Computed values

formula & space group & case & functional & lowest optical phonon at the zone centre (negative if imaginary) [cm⁻¹] \\
\hline
Ta3NbC4 & Pm-3m & +2.4% biaxial strain in the (001) plane & DFT (PBE) & 130.2 \\
Al$_{2}$ScYO$_{6}$ & I-42m, #121 & - & MACE-MPA-0+D3(BJ) (machine-learned potential) & -248.3 \\
wurtzite CdSe & - & - & r2SCAN meta-GGA & 33.98 \\
PdCoMn$_{2}$Ge$_{2}$ & P-6m2, #187 & - & MACE-MPA-0 (machine-learned potential) & -43.57 \\
CsCl-type RuTi & - & (111) in-plane biaxial strain of +3.6%, no out-of-plane cell relaxation & DFT (PBE) & 175.5 \\
ZnHf$_{2}$ & I4/mmm, #139 & - & MACE-MPA-0 (machine-learned potential) & 104.3 \\
AlB2-type MgB2 & P6/mmm & +1.5% uniaxial strain along [1-100] & PET-OMAD-S (machine-learned potential) & 322.7 \\
Ta$_{4}$W$_{3}$ & R-3m, #166 & - & PET-OMat-S (machine-learned potential) & 19.50 \\